Computed values

When orthorhombic Co₂NiSi₆ in Cmmm, #65 is calculated with PBEsol, the volume is 12.7 Å³ per atom.